Within LDA, WC-type NbN(11-20) (P-6m2) (t_film = 11.7 Å) is found to have a mean nearest-neighbour (NN) spacing of 2.147 angstrom, an extent of the slab's atomic coordinates along the surface normal of 10.03 angstrom and a separation of the closest pair of atoms of 2.032 angstrom.
Within PBE, CoGe2(10-10) (P-3m1) (t_film = 13.1 Å) is found to have a mean nearest-neighbour (NN) spacing of 2.316 angstrom, an extent of the slab's atomic coordinates along the surface normal of 11.63 angstrom and a separation of the closest pair of atoms of 2.256 angstrom.
bcc Cr(111) (t_film = 6.5 Å) was studied in r2SCAN, where its mean nearest-neighbour (NN) spacing equals 2.297 angstrom, its extent of the slab's atomic coordinates along the surface normal equals 5.254 angstrom and its separation of the closest pair of atoms equals 2.213 angstrom.
A sheet of InGaSe2 (P-3m1) (3 layers) was studied in PBE+D3(BJ), where its mean nearest-neighbour (NN) spacing equals 2.573 angstrom, its separation of the outermost nuclei along the surface normal equals 21.54 angstrom and its mean spacing of neighbouring layers equals 8.263 angstrom.
Within PBEsol, RhGe(100) (Pnma) (t_film = 11.3 Å) is found to have a mean nearest-neighbour (NN) spacing of 2.448 angstrom, an extent of the slab's atomic coordinates along the surface normal of 10.34 angstrom and a separation of the closest pair of atoms of 2.420 angstrom.
The (11-20) surface of TaWN2 (P3m1) (7.6 Å film) was studied in PBEsol, where its mean nearest-neighbour (NN) spacing equals 1.993 angstrom, its extent of the slab's atomic coordinates along the surface normal equals 6.649 angstrom and its separation of the closest pair of atoms equals 1.929 angstrom.
Within PBE, MoVO2(10-10) (P-3m1) (t_film = 9.5 Å) (remark: doubtful: the cells may differ in a second way, such as a distortion that only some of them made, so their differences needn't come from the stated change) is found to have a mean nearest-neighbour (NN) spacing of 2.070 angstrom, an extent of the slab's atomic coordinates along the surface normal of 9.072 angstrom and a separation of the closest pair of atoms of 1.972 angstrom.
Within PBEsol, Ga2NAs(11-20) (P3m1) (t_film = 3.6 Å) is found to have a mean nearest-neighbour (NN) spacing of 2.040 angstrom, an extent of the slab's atomic coordinates along the surface normal of 2.917 angstrom and a separation of the closest pair of atoms of 1.829 angstrom.
ordered HgS0.5Se0.5(11-20) (P3m1) (t_film = 4.3 Å) was studied in PBEsol, where its mean nearest-neighbour (NN) spacing equals 2.461 angstrom, its extent of the slab's atomic coordinates along the surface normal equals 2.710 angstrom and its separation of the closest pair of atoms equals 2.422 angstrom.
monoclinic ZrO2(010) (P2_1/c) (t_film = 10.5 Å) was studied in PBE, where its mean nearest-neighbour (NN) spacing equals 2.045 angstrom, its extent of the slab's atomic coordinates along the surface normal equals 9.466 angstrom and its separation of the closest pair of atoms equals 1.928 angstrom.
Within rVV10, an atomically thin sheet of CdCl2-type CoCl2 (N = 2 layers) is found to have a mean nearest-neighbour (NN) spacing of 2.455 angstrom, a separation of the outermost nuclei along the surface normal of 8.399 angstrom and a mean spacing of neighbouring layers of 5.710 angstrom.
The (110) surface of TiRu2Al (P4/mmm) (4.3 Å film) was studied in PBEsol, where its mean nearest-neighbour (NN) spacing equals 2.517 angstrom, its extent of the slab's atomic coordinates along the surface normal equals 2.290 angstrom and its separation of the closest pair of atoms equals 2.497 angstrom.
The (11-20) surface of Na6SbBi (P-6m2) (8.0 Å film) was studied in PBEsol, where its mean nearest-neighbour (NN) spacing equals 3.063 angstrom, its extent of the slab's atomic coordinates along the surface normal equals 5.462 angstrom and its separation of the closest pair of atoms equals 2.978 angstrom.
Within PBEsol, Ni2Pd(010) (Immm) (t_film = 7.0 Å) is found to have a mean nearest-neighbour (NN) spacing of 2.468 angstrom, an extent of the slab's atomic coordinates along the surface normal of 5.310 angstrom and a separation of the closest pair of atoms of 2.435 angstrom.
Within LDA, IrBa2O4(001) (I4/mmm) (t_film = 19.6 Å) is found to have a mean nearest-neighbour (NN) spacing of 2.177 angstrom, an extent of the slab's atomic coordinates along the surface normal of 17.08 angstrom and a separation of the closest pair of atoms of 1.973 angstrom.
Within PBEsol, Al2Ga3NP4(11-20) (R3m) (t_film = 5.6 Å) is found to have a mean nearest-neighbour (NN) spacing of 2.192 angstrom, an extent of the slab's atomic coordinates along the surface normal of 4.335 angstrom and a separation of the closest pair of atoms of 1.811 angstrom.
HfSiO4(10-10) (P6_3mc) (t_film = 5.1 Å) was studied in PBE, where its mean nearest-neighbour (NN) spacing equals 1.710 angstrom, its extent of the slab's atomic coordinates along the surface normal equals 2.502 angstrom and its separation of the closest pair of atoms equals 1.641 angstrom.
D023 Al3Zr(100) (I4/mmm) (t_film = 4.0 Å) was studied in PBEsol, where its mean nearest-neighbour (NN) spacing equals 2.719 angstrom, its extent of the slab's atomic coordinates along the surface normal equals 2.979 angstrom and its separation of the closest pair of atoms equals 2.597 angstrom.
Within PBE, the (100) surface of Fe2CoNi (I-4m2) (3.5 Å film) is found to have a mean nearest-neighbour (NN) spacing of 2.362 angstrom, an extent of the slab's atomic coordinates along the surface normal of 1.921 angstrom and a separation of the closest pair of atoms of 2.348 angstrom.
The (10-10) surface of hcp Ru (P63/mmc) (7.1 Å film) was studied in PBE, where its mean nearest-neighbour (NN) spacing equals 2.624 angstrom, its extent of the slab's atomic coordinates along the surface normal equals 5.240 angstrom and its separation of the closest pair of atoms equals 2.621 angstrom.
Within r2SCAN, an atomically thin sheet of Pt3SnS2Se6 is found to have a mean nearest-neighbour (NN) spacing of 2.477 angstrom, a separation of the outermost nuclei along the surface normal of 2.874 angstrom, a lattice constant a of 7.382 angstrom, a lattice constant b of 12.78 angstrom, a Pt–neighbour distance averaged over the 6 closest atoms of 2.488 angstrom and a Sn–neighbour distance averaged over the 6 closest atoms of 2.658 angstrom.
Within PBE, Co2LaAs2(101) (I4/mmm) (t_film = 11.4 Å) is found to have a mean nearest-neighbour (NN) spacing of 2.445 angstrom, an extent of the slab's atomic coordinates along the surface normal of 10.40 angstrom and a separation of the closest pair of atoms of 2.241 angstrom.
Within PBEsol, Al2Zn(10-10) (P-3m1) (t_film = 9.7 Å) is found to have a mean nearest-neighbour (NN) spacing of 2.689 angstrom, an extent of the slab's atomic coordinates along the surface normal of 8.812 angstrom and a separation of the closest pair of atoms of 2.666 angstrom.
Within PBEsol, VTiGe2Si2(100) (C2) (t_film = 4.2 Å) is found to have a mean nearest-neighbour (NN) spacing of 2.530 angstrom, an extent of the slab's atomic coordinates along the surface normal of 2.528 angstrom and a separation of the closest pair of atoms of 2.519 angstrom.
Within PBEsol, the (111) surface of Cs2GeCl6 (Fm-3m) (5.9 Å film) is found to have a mean nearest-neighbour (NN) spacing of 2.582 angstrom, an extent of the slab's atomic coordinates along the surface normal of 2.714 angstrom and a separation of the closest pair of atoms of 2.315 angstrom.
SnNi3(100) (Pmmn) (t_film = 8.4 Å) was studied in PBEsol, where its mean nearest-neighbour (NN) spacing equals 2.517 angstrom, its extent of the slab's atomic coordinates along the surface normal equals 6.629 angstrom and its separation of the closest pair of atoms equals 2.487 angstrom.
NiFeMn2(110) (P4/mmm) (t_film = 4.0 Å) was studied in PBEsol, where its mean nearest-neighbour (NN) spacing equals 2.435 angstrom, its extent of the slab's atomic coordinates along the surface normal equals 2.622 angstrom and its separation of the closest pair of atoms equals 2.382 angstrom.
ordered Hf0.5Ti0.5N(110) (P4/mmm) (t_film = 6.6 Å) was studied in PBE, where its mean nearest-neighbour (NN) spacing equals 2.138 angstrom, its extent of the slab's atomic coordinates along the surface normal equals 4.572 angstrom and its separation of the closest pair of atoms equals 2.008 angstrom.
Within PBEsol, SnZnCo2(110) (P4/mmm) (t_film = 4.3 Å) is found to have a mean nearest-neighbour (NN) spacing of 2.490 angstrom, an extent of the slab's atomic coordinates along the surface normal of 3.497 angstrom and a separation of the closest pair of atoms of 2.427 angstrom.
Within PBEsol, Al2FeMn(110) (P4/mmm) (t_film = 4.0 Å) is found to have a mean nearest-neighbour (NN) spacing of 2.553 angstrom, an extent of the slab's atomic coordinates along the surface normal of 2.648 angstrom and a separation of the closest pair of atoms of 2.548 angstrom.
Within LDA, Al3BAs4(11-20) (R3m) (t_film = 7.7 Å) is found to have a mean nearest-neighbour (NN) spacing of 2.277 angstrom, an extent of the slab's atomic coordinates along the surface normal of 6.577 angstrom and a separation of the closest pair of atoms of 2.022 angstrom.
Within PBEsol, the (11-20) surface of In2AlAsSb2 (P3m1) (6.6 Å film) is found to have a mean nearest-neighbour (NN) spacing of 2.651 angstrom, an extent of the slab's atomic coordinates along the surface normal of 5.220 angstrom and a separation of the closest pair of atoms of 2.470 angstrom.